Calculated properties

We ran r2SCAN+rVV10 and r2SCAN on Rb<sub>2</sub>ZnCl<sub>4</sub> (Pnma) and found that its strongest infrared line is 297 cm-1, its strongest infrared line's intensity is 118 km/mol, its total infrared intensity is 657 km/mol and its highest polar longitudinal frequency is 328 cm-1.

We ran DFT (r2SCAN) on AgCrSnSe<sub>2</sub>S<sub>2</sub> (Imm2) and found that its rms displacement at 298 K (Ag, a) is 0.140 Å, its rms displacement at 298 K (Ag, b) is 0.118 Å, its rms displacement at 298 K (Ag, c) is 0.129 Å, its rms displacement at 298 K (Cr, a) is 0.085 Å, its rms displacement at 298 K (Cr, b) is 0.087 Å and its rms displacement at 298 K (Cr, c) is 0.086 Å.

We ran r2SCAN+rVV10 on MgIn<sub>4</sub>S<sub>7</sub> (P-3m1) (remark: has imaginary modes) and found that its most imaginary phonon frequency is -75 cm-1, its highest phonon frequency is 361 cm-1 and its highest longitudinal phonon frequency at gamma is 361 cm-1.

When C<sub>2</sub>H<sub>2</sub>N<sub>8</sub>O<sub>3</sub>Pb (C2/c) is calculated with r2SCAN+rVV10, the rms displacement along one axis at 0 K (Pb) is 0.039 Å, the rms displacement along one axis at 0 K (C) is 0.056 Å, the rms displacement along one axis at 0 K (O) is 0.071 Å, the rms displacement along one axis at 0 K (N) is 0.061 Å and the rms displacement along one axis at 0 K (H) is 0.147 Å.

We ran DFT (r2SCAN) on SrAlSiH (P3m1) (T = 600 K) and found that its lattice thermal conductivity within one 100 nm grain (a) is 4.0 W/(m K), its lattice thermal conductivity within one 100 nm grain (b) is 4.0 W/(m K) and its lattice thermal conductivity within one 100 nm grain (c) is 2.1 W/(m K).

We ran DFT (r2SCAN) on Sr<sub>2</sub>InGaS<sub>5</sub> (Cmc2<sub>1</sub>) and found that its electronic permittivity is 5.43, its ionic permittivity is 9.14, its refractive index is 2.33, its birefringence is 0.100, its reflectance below the gap is 0.160 and its electronic polarisability is 30.0 Å³ per formula unit.

We ran r2SCAN+rVV10 on KGdGeS<sub>4</sub> (P2<sub>1</sub>) and found that its rms displacement along one axis at 298 K (K) is 0.164 Å, its rms displacement along one axis at 298 K (Gd) is 0.104 Å, its rms displacement along one axis at 298 K (Ge) is 0.102 Å and its rms displacement along one axis at 298 K (S) is 0.117 Å.

We ran DFT (r2SCAN) on Zn<sub>2</sub>GaTaN<sub>4</sub> (Pmn2<sub>1</sub>) (T = 300 K) and found that its median free path (heat carriers) is 260 nm, its median speed (heat carriers) is 2.9 km/s and its median lifetime (heat carriers) is 77 ps.